Calculated properties

oxidation of the Si-Si bond in the SiH<sub>3</sub>-SiH<sub>3</sub> cluster (a model for silicon) by the HO<sub>2</sub>⁻ anion in aqueous medium, with 4 extra water molecules treated explicitly, 1 mol L⁻¹ etchant, oxidation via a multistep mechanism by ωB97M-V/C-PCM//B3LYP-D4 (remark: this method missed its lab check) -> Gibbs free energy barrier at 25 °C (largest rise from the reactants or any preceding minimum) 50.8 kJ mol⁻¹, lg(k/s⁻¹) per bond from Eyring theory at 25 °C and c(etchant) = 1 mol/L 3.9
Zn<sub>2</sub>SnO<sub>4</sub> (P<sub>4122</sub>) with 12.5% of the Zn sites occupied by Ce (3.1×10²¹ cm⁻³), dopants: neutral and periodic, site neighbors: 4 O, lattice: undoped r2SCAN, SOC: off by TASK on r2SCAN geometries (remark: not checked against measurements) -> E<sub>F</sub> − E<sub>C</sub> 1.690 eV
a-HfO<sub>2</sub> with OH coverage of 6.7 nm⁻², Si atom (bonded to 3 Cl and Si) of intact adsorbed Si2Cl6, areal coverage of 0.84 per square nanometer by HSE06 ΔSCF on r2SCAN+rVV10 geometries (remark: not checked against measurements; one small patch, and a learned potential made the glass; at best metastable, as a reacted form is lower) -> Si 2p3/2 binding energy shift relative to Si bonded to 3 Cl and Si in gas-phase Si<sub>2</sub>Cl<sub>6</sub> -2.68 eV
layered hexagonal GaN co-doped with 16.7 cat% Zn and 16.7 cat% Ti, held flat, epitaxially strained to the (0001) plane of the wurtzite phase at -2% biaxial strain, single Ga<sub>32</sub>Zn<sub>8</sub>Ti<sub>8</sub>N<sub>48</sub> SQS by r2SCAN+rVV10 -> effective coordination number (ECN) of Ga 3.1, mean bond length at Ga sites 1.828 Å, effective coordination number (ECN) of Zn 3.0, mean bond length at Zn sites 1.882 Å, effective coordination number (ECN) of Ti 3.6, mean bond length at Ti sites 1.881 Å
clean iridium (111) surface, ordered monolayer of the amine C4H11N (R-NH2 → RNH2*, R = butyl) by rev-vdW-DF2 (remark: this kind of calculation missed its lab check) -> grafting density σ with minimum energy per molecule (σ = 3.93, 4.49 or 5.24) 3.93 molecules/nm²
clean (10-10) surface of wurtzite ZnO, N atom (in C4H12NSi; bonded to 2 C and Si, and to Zn of the surface) of the adsorbed product of the step SiH2(NEt2)2 → SiH2(NEt2)* + NEt2*, areal coverage of 0.75 per square nanometer by r2SCAN ΔSCF on r2SCAN+rVV10 geometries (remark: not checked against measurements; the product may have lower forms) -> ΔBE(N 1s) relative to N bonded to 2 C and Si in vapor-phase SiH2(NEt2)2 1.09 eV, initial-state part of the N 1s shift (relative to N bonded to 2 C and Si in gaseous SiH2(NEt2)2) 2.42 eV, final-state (screening) part of the N 1s shift (relative to N bonded to 2 C and Si in gaseous SiH2(NEt2)2) -1.33 eV
reaction MoCl5(g) + H2(g) + NH3(g) → MoN(s) + 5 HCl(g) by r2SCAN+rVV10//rev-vdW-DF2 (remark: this method missed its lab check, putting depositions too far uphill) -> electronic energy of reaction 0.59 eV, free energy change of the reaction at 200 °C, 1 bar of each gas -0.84 eV, free energy change of the reaction at 300 °C, 1 bar of each gas -1.07 eV, free energy change of the reaction at 400 °C, 1 bar of each gas -1.31 eV
hydroxylated hexagonal La2O3(0001), with 10.0 OH per nm², O atom (bonded to H and C, and to La of the surface; donating an H bond to O) of intact adsorbed MeOH, coverage 0.83 per nm² by r2SCAN ΔSCF on r2SCAN+rVV10 geometries (remark: its lab check passed, but had no case like this; one of several forms of this termination; the surface is metastable, as it has a lower form; a bond of the surface opens; a little less sure, as it converged slowly) -> O 1s core ionization energy (relative to the vacuum level of the surface with no adsorbate, calibrated using one experimental peak) 536.39 eV
amorphous form of In<sub>2</sub>O<sub>3</sub>, O atom (bonded to 4 In; 2.72 Å from the defect) at an O vacancy (charge 0; the missing O was bonded to 4 In; nearest metals In at 1.7 Å, In at 2.2 Å, In at 2.3 Å, In at 2.6 Å and In at 3.8 Å) by LAK on r2SCAN geometries (remark: such values missed their lab check; a learned potential made the glass; it may ionize in a larger cell; includes a lasting rearrangement of the glass; the sign means little, as η is near 1) -> C_Q(¹⁷O) 3.81 MHz
aqueous conversion of [In(C2H3N3)2(OH)(H2O)3]²⁺ (octahedral, singlet, ligand bound by 2 ring N, protonated at ring N ×2) to [In(C2H3N3)2(OH)(H2O)4]²⁺ (pentagonal bipyramidal, singlet, ligand bound by 2 ring N, protonated at ring N ×2), balanced by liquid water; ligand, in any protonation state: 1,2,4-triazole by r2SCAN-D4/SMD//B3LYP-D4 with no outer waters (remark: not checked against measurements) -> standard Gibbs free energy change at 25 °C 4.6 kJ mol⁻¹
wurtzite AlN (space group P6<sub>3</sub>mc), aluminum vacancy adjacent to aluminum-site scandium, charge 0, spin 3/2, about Cs symmetry, nucleus: Sc with 4 N at 2.00 to 2.11 Å, part of the defect, 4.44 Å from the atom with the most spin by DD-PBE0 on HSE06 geometries (remark: not checked against measurements) -> ⁴⁵Sc quadrupolar coupling constant C<sub>Q</sub> -18.9 MHz
gaseous SbOBr3, name: tribromooxoantimony by binary-encounter-Bethe (BEB) theory on G0W0 levels//ωB97X-D3(BJ) (remark: not checked against measurements) -> total EI cross section (100 eV) 16.6 Å², total EI cross section (200 eV) 12.6 Å², total EI cross section (500 eV) 7.19 Å², total EI cross section (1000 eV) 4.29 Å²
hexagonal GaN, native nitrogen interstitial adjacent to gallium-site boron, charge +3, Cs symmetry, local vibrational mode: the 4th highest of 13 by r2SCAN -> harmonic frequency 1032 1/cm, harmonic LVM frequency (defect nitrogen as ¹⁵N instead of ¹⁴N) 1031 1/cm, harmonic vibrational frequency with the defect's ¹¹B replaced by ¹⁰B 1054 1/cm
amorphous In-Ga-Zn oxide (In:Ga:Zn = 5:1:6), O atom (bonded to 1 Ga and 2 Zn; 3.04 Å from the defect) at interstitial H (charge +1; as a hydroxyl; nearest metals In at 2.6 Å, Zn at 2.7 Å, In at 2.8 Å, In at 2.8 Å and Ga at 2.9 Å) by r2SCAN (remark: such values missed their lab check; a learned potential made the glass) -> C_Q(¹⁷O) 3.28 MHz, quadrupolar asymmetry 0.09
orthorhombic (Pca2_1) Hf<sub>0.5</sub>Zr<sub>0.5</sub>O<sub>2</sub>(001) ferroelectric capacitor with Mo(110) electrodes at zero bias, 8 cation planes thick, ordered alloy, bcc Mo strained to fit the film, abrupt single-domain model, polarization counted from cubic fluorite, with Ru in place of the metal of the electrode's first plane at its top interface, at the top electrode by LDA on r2SCAN+rVV10 geometries (remark: the same calculation in r2SCAN+rVV10 missed its lab check; an electrode reconstructed; includes any change in the interface's bonding) -> electron barrier change ΔΦ<sub>n</sub> upon polarization switching (away from the electrode minus toward it) -0.66 eV
bare GaAs(111)A-(2×2), neutral N atom on As's site, slab model with a 1.66 nm² lateral cell by r2SCAN+rVV10 -> Bader charge of the N atom (in the second atomic layer (a fourfold site)) -1.53 e, Bader charge of the N atom (in the second atomic layer (a threefold site)) -1.52 e, Bader charge of the N atom in the fourth atomic layer -1.51 e, N Bader charge, sixth atomic layer -1.51 e
uncoated TiN(100) substrate, ordered monolayer of the amine C10H6F17N (R-NH2 → RNH2*, R = 1H,1H,2H,2H-perfluorodecyl), grafting density 2.8 molecules/nm², 1 per simulation cell by rev-vdW-DF2 (remark: not checked against measurements) -> grafting energy per molecule from the vapour onto the ungrafted surface (favourable when negative) -1.55 eV, reaction energy per unit area relative to the uncoated surface and gas-phase molecules (negative = favorable) -4.3 eV/nm², work function of the bare surface 3.20 eV
interstitial oxygen close to the interface of o-Hf<sub>0.5</sub>Zr<sub>0.5</sub>O<sub>2</sub>(100) with amorphous SiO<sub>2</sub>, in a-SiO<sub>2</sub>, 1.2 Å from interface 1, nearest neighbours 1 O + 1 Si (q = +2) and 1 Hf + 1 Si (q = -2) by HSE06 (remark: one site in one model) -> spin-only total magnetic moment of the supercell, charge state 0 0.00 μB, O–O bond length, the shortest bond of the O atom, in charge state 0 1.439 Å, IAO charge of the O atom, charge state 0 -0.45 e
oxidative addition Rh(CH<sub>2</sub>CHCH<sub>2</sub>)(CO)(g) + H<sub>2</sub>S(g) → RhH(CH<sub>2</sub>CHCH<sub>2</sub>)(SH)(CO)(g) by ωB97X-D3(BJ) -> Hirshfeld charge q_Rh in reactant 1 0.19 e, length of the reacting S–H bond in the second reactant 1.34 Å, Mayer bond order of the second reactant's reacting sulfur–hydrogen bond 0.99, Hirshfeld partial charge on the S atom of the second reactant -0.13 e
H-terminated Si(100)-(2×1) (one H per dimer atom), etch step (*Si)2(*SiH)SiH + F2(g) → (*Si)(*SiH)SiHF + *SiF (F2 breaking the Si-Si back bond; biaxially strained by -2%), simulation box with 1.14 nm² in-plane area by r2SCAN+rVV10 -> Δμ per cell along the outward normal (final minus initial surface, any gaseous product removed) -0.17 e Å
HBr on the fully Ge–H terminated Ge(110) surface, 0.74 intact molecules per nm² by HSE06-D3//r2SCAN+rVV10 (remark: not checked against measurements) -> ΔE<sub>ads</sub> (negative means binding) -0.22 eV
polar Pca2₁ orthorhombic ZrO<sub>2</sub>, epitaxial constraint: polar phase (011), biaxial strain +1%, orientation chosen by lowest energy for this phase by r2SCAN+rVV10 -> effective coordination number (ECN) of Zr 6.7, mean bond length at Zr sites 2.151 Å, effective coordination number (ECN) of O 3.4, mean bond length at O sites 2.150 Å
rutile GeO<sub>2</sub>, germanium-site scandium, charge 0, spin 1/2, about Cs symmetry, nucleus: Ge with 6 O at 1.83 to 1.97 Å, 1.97 Å from the atom with the most spin by DD-PBE0 on HSE06 geometries -> e²qQ/h of ⁷³Ge 17.6 MHz, N↑ − N↓ in the atom's Voronoi cell -0.008 electrons
amorphous indium-zinc oxide (1:2 In:Zn), O atom (bonded to 1 In and 3 Zn; 3.14 Å from the defect) at an O vacancy holding two H (charge +2; as one H on metal and a hydroxyl; the missing O was bonded to 1 In and 3 Zn; nearest metals Zn at 1.7 Å, In at 1.9 Å, Zn at 2.2 Å, Zn at 2.7 Å and In at 3.3 Å) by r2SCAN (remark: such values missed their lab check; a learned potential made the glass) -> C_Q(¹⁷O) -1.47 MHz, quadrupolar asymmetry 0.26